First-principles data

Formula & System & Functional & Remark & Log10 of the binding constant at 25 °C \\
\hline
the aqueous equilibrium [Sc(C2H5NO2)(OH)(H2O)4]²⁺ + C2H4NO2⁻ ⇌ [Sc(C2H4NO2)2(H2O)3]⁺ + 2 H2O & ligand, in any protonation state: glycinate & PBE0-D3(BJ)/SMD//B3LYP-D4 with 12 explicit outer waters & the same calculation in ωB97M-V/SMD missed its lab check; the method's mean absolute error on like measurements is 3.3 log units & 7.2 \\